| Crystal | Symmetry | Case | Theory | Remark | Result |
|---|---|---|---|---|---|
| OH-terminated α-cristobalite SiO₂(101) with 4.9 OH nm⁻² as single silanols | - | reaction O-InMe(dmp)* + H2O → O-In(OH)(dmp)* + CH4 (co-reactant's ligand exchange; following O-H* + InMe2(dmp) → O-InMe(dmp)* + CH4; the grafted In is bonded to one O of the surface; dmp = 3-dimethylaminopropyl), 1.63 nm² cell | HSE06-D3(BJ)//r2SCAN+rVV10 | - | lowest unoccupied level of the slab (after the step, with any gaseous product gone, relative to vacuum) -0.81 eV |
| Sc in the Mo Σ17 (530)[001] symmetric tilt GB (bcc) | - | one solute atom per 0.87 nm² | r²SCAN | only its sign was checked against measurements | Rice-Wang change in the work of separation per solute atom (negative if embrittling) (solute left where the cleavage finds it) -0.48 eV; change in the work of separation per area (solute left where the cleavage finds it) -0.09 J/m² |
| hydroxylated monoclinic-phase HfO₂(-111) at 2.3 terminal plus 2.3 bridging OH per nm² | - | reaction O-SiH(NMe2)2* + H2O → O-SiH(NMe2)(OH)* + HNMe2 (co-reactant's ligand exchange; following O-H* + SiH(NMe2)3 → O-SiH(NMe2)2* + HNMe2; the grafted Si is bonded to one O of the surface), 1.31 nm² cell | HSE06-D3(BJ)//r2SCAN+rVV10 | r2SCAN+rVV10 missed its lab check on barriers; a higher saddle may lie on the way; the barrier may be largely the molecule's release from another site | activation barrier (from the adsorbed state) 0.99 eV; transition-state energy (relative to the separated reactants) -0.31 eV |
| atomic iodine adsorbed on CoSi₂(110) exposing both Co and Si atoms | - | - | optB88-vdW//rev-vdW-DF2 | the same calculation in rev-vdW-DF2 missed its lab check | adsorption energy (negative if bound) -2.58 eV; formation energy (against HI(g) and H2(g)) -1.51 eV |
| an O vacancy with 2 N in place of 2 O beside it near the interface of orthorhombic Hf0.5Zr0.5O2(100) on amorphous Al2O3 | - | 0.0 Å into the amorphous Al2O3 from interface 1 | r²SCAN | one site in one model; involves a charge at which two N have bonded as N2 or its anion; includes a wider rearrangement of the stack; the same calculation in HSE06 missed its lab check | transition level above valence band of orthorhombic Hf0.5Zr0.5O2 (+4/+2) 1.53 eV |
| first intermediate in the aqueous cleavage of the Si-O bond of Si(OH)3-OB(OH)2 (a cluster model of borosilicate glass) by two HF | - | 3 further explicit waters, etchant at 1 mol/L, its parts already together, associative path; at this point: adduct | B3LYP-D4/C-PCM | - | Si-O distance (bond to the leaving group) 1.764 Å; Si-F distance (new bond) 1.731 Å; angle between the new bond and the bond to the leaving group 177 degrees |
| diamond cubic Si | Fd-3m | Au on Si's site next to interstitial vanadium (V, which isn't a vacancy), charge +1, spin 1/2, about C2v symmetry, nucleus: Si with 4 Si at 2.36 to 2.37 Å, 7.07 Å from the atom with the most spin, mean of 2 alike | HSE06 | the ground state is unsure; may be spin-contaminated | net spin on the atom (in its Voronoi cell) -0.034 electrons; net s spin on the atom (in its PAW sphere) -0.003 electrons; net p spin on the atom (in its PAW sphere) -0.013 electrons; net d spin on the atom (in its PAW sphere) -0.001 electrons |
| SiF₄ on Ge(100)-(2×1) where every dimer carries one OH on one atom and one H on the other, the OH always on the same side of the row | - | coverage 0.78 per nm², intact | RPBE-D3//r2SCAN+rVV10 | not checked against measurements | adsorption energy (negative if bound) -0.31 eV |
| corundum (Al₂O₃) | - | Rh_Al defect, charge -2, spin 1, about C3 symmetry, nucleus: Al with 6 O at 1.78 to 2.00 Å, 3.59 Å from the atom with the most spin, mean of 3 alike | r2SCAN on HSE06 geometries | the isotropic part lacks core polarization | isotropic ²⁷Al hyperfine coupling a 1.46 MHz; axial ²⁷Al hyperfine coupling b (A∥ = a + 2b) 0.40 MHz |
| monoclinic ZrO2 | P21/c | Ga on Zr's site next to Ge on Zr's site, charge 0, spin 1/2, about C1 symmetry, nucleus: Ge with 6 O at 1.87 to 2.00 Å, part of the defect, 1.88 Å from the atom with the most spin | DD-PBE0 on HSE06 geometries | a lower, rearranged state exists; the isotropic part lacks core polarization | isotropic ⁷³Ge hyperfine coupling a 10.7 MHz; axial ⁷³Ge hyperfine coupling b (A∥ = a + 2b) 0.24 MHz |
| the gas-phase reaction HfCpCl3 → HfCl3 + Cp | - | - | PBE0-D3(BJ) | not checked against measurements | reaction entropy at 298 K and 1 bar 186 J/(mol K) |
| Rh | #225 | randomly placed S atoms on Rh sites, 12.0 per 100 lattice sites, atoms at rest, averaged over directions | LDA + Kubo-Greenwood on PBEsol geometries | many defects may have changed form on relaxing; not fully relaxed | residual resistivity 48.8 μΩ cm; residual resistivity per defect concentration 4.1 μΩ cm per % of sites |
| reaction 1/2 [Cu(Me-amd)]2(g) → Cu(s) + 1/2 HMe-amd(g) + 1/2 CH3NC(CH3)NCH2(g) | - | HMe-amd: N,N'-dimethylacetamidine, Me-amd: N,N'-dimethylacetamidinate | ωB97M(2) with measured sublimation enthalpies | the same calculation in ωB97M-V missed its lab check | reaction enthalpy at 298 K 0.44 eV |
| gas-phase protolysis Ir(acac)3 + CH3OH → Ir(CH3O)(acac)2 + Hacac | - | Hacac: acetylacetone (enol), acac: acetylacetonate | transition-state theory with Eckart tunneling on r2SCAN-D4//ωB97X-D3(BJ) | the same calculation in ωB97M-V missed its lab check on rates; in ωB97M-V at 300 °C it's limited by the products' separation, so only an upper bound | log10 of the rate constant in cm³ molecule⁻¹ s⁻¹ (100 °C, high-pressure limit) -29.5; log10 of the rate constant in cm³ molecule⁻¹ s⁻¹ (200 °C, high-pressure limit) -24.6; log10 of the rate constant in cm³ molecule⁻¹ s⁻¹ (300 °C, high-pressure limit) -21.9; log10 of the rate constant in cm³ molecule⁻¹ s⁻¹ (400 °C, high-pressure limit) -20.5 |
| the reaction Ni(CO)4* → Ni(CO)3* + CO* on Ni/Si-terminated NiSi(111) precovered with 4.3 I per nm² | - | 1.16 nm² cell | optB88-vdW//rev-vdW-DF2 | the same calculation in rev-vdW-DF2 missed its lab check on clean surfaces' barriers; it binds differently on the clean surface; the clean surface's value is doubtful | energy of the transition state less that on the clean surface, both relative to the gas 0.93 eV |
| GaN | - | Bi_Ga defect, charge +2, no free-carrier scattering, 1e20 defects/cm³ | HSE06 (partly with r2SCAN force constants) + T-matrix and Boltzmann transport | the same calculation in r2SCAN missed its lab check on dopants that give free carriers; from a small supercell, whose images affect the defect strongly | mean phonon-defect scattering rate from the mass change alone (1 THz) 0.20 ns⁻¹; mean phonon-defect scattering rate from the mass change alone (1.5 THz) 1.3 ns⁻¹; mean phonon-defect scattering rate from the mass change alone (2 THz) 6.2 ns⁻¹; mean phonon-defect scattering rate from the mass change alone (3 THz) 130 ns⁻¹; mean phonon-defect scattering rate from the mass change alone (4 THz) 77 ns⁻¹; mean phonon-defect scattering rate from the mass change alone (6 THz) 35 ns⁻¹ |
| reaction in which water breaks the Si-F bond of aqueous Si(OH)₃-F | - | no further explicit waters, etchant at 1 mol/L, associative path | DLPNO-CCSD(T)/CBS//B3LYP-D4 plus ωB97M-V/SMD solvation | this method missed its lab check | Gibbs energy barrier at 25 °C (largest rise from the reactants or any minimum reached first) 142.2 kJ/mol; log10 of the Eyring rate per bond in s⁻¹ (25 °C, in pure water) -12.1 |
| interstitial F at the coincidence interface of C54 TiSi2(001) with N-terminated wurtzite AlN(000-1) | - | one solute atom per 0.79 nm², matched at 4:9 surface cells, rotated by 0.1°, AlN strained by 2.5% and 1.9%, with a the shortest axis and c the longest | r²SCAN | not checked against measurements; an idealized interface, with no sites tried inside the AlN | segregation energy from an interstitial site in bulk TiSi2 (negative if bound) (most stable site) -3.57 eV |
| beta-Si₃N₄ | - | (Hf_Si + Mg_Si) complex, in its lowest form at each charge | r²SCAN | not checked against measurements | relaxation volume (charge 0) 18.4 Å³; slope of the formation energy with tensile biaxial strain in the (001) plane (charge 0) -621 meV/%; slope of the formation energy with tensile strain under uniaxial stress along [100] (charge 0, minimum over orientations) -311 meV/%; slope of the formation energy with tensile strain under uniaxial stress along [100] (charge 0, maximum over orientations) -111 meV/% |
| atomic Ni adlayer on Al-terminated NiAl(100) | - | 1.0 nm² cell | RPBE//rev-vdW-DF2 | not checked against measurements; the program warned about an electronic state | mean formation energy per adsorbate (4.0 per nm², against Ni(s)) -0.52 eV; mean formation energy per adsorbate (6.0 per nm², against Ni(s)) -0.49 eV; mean formation energy per adsorbate (8.0 per nm², against Ni(s)) -0.45 eV; mean formation energy per adsorbate (20.1 per nm², against Ni(s)) -0.13 eV |
| SiO₂-covered Si(111) | - | O atom (bonded to 2 Si at 1.62 to 1.67 Å with an angle of 137°; 3.2 Å from the defect's centre; 0.8 Å into the amorphous SiO2 from the interface) at interstitial H (charge -1; 2.4 Å into the amorphous SiO2 from the interface) in a stack | r2SCAN ΔSCF on HSE06 geometries | atoms' shifts narrowly missed their lab check; one small model of the interface; a bond of the stack has broken | core-level O 1s binding-energy shift (relative to the same atom without the defect) -0.33 eV |
| Ru | P63/mmc | cleavage through a sheet of Al on Ru sites in the (0001) plane, 5.26 Al per nm² or 1 per 3 primitive cells of the plane, neutral cell, cut between atomic planes 2.13 Å apart, with Al in the crystal before cleaving | r²SCAN | - | Bader charge of Al 1.97 e; shortest Al-Ru distance 2.676 Å; expansion normal to the sheet 0.06 Å |
| reaction Ti(HN(CH3)2)CpN* → TiCpN* + HN(CH3)2* on N/Ti-terminated TiN(100) | - | - | r2SCAN+rVV10//rev-vdW-DF2 | this method puts whole depositions too far uphill | reaction energy (each species adsorbed separately) -0.06 eV |
| AlN(0001) after 6.0 HCl per nm² adsorb on a surface having three Al–NH₂ and one Al–NH₃ per four top-layer Al atoms | - | removal of one surface atom as NH3(g), 1.00 nm² cell | HSE06//r2SCAN+rVV10 | not checked against measurements; an upper bound; the polar slab has an unscreened field | removal energy (at the easiest site found, with any ligands taken from the surface) 0.46 eV |